{"compound": "Ta4SiTe4", "space_group": "Pbam", "method": "r2SCAN", "E_f [eV per atom]": -0.6}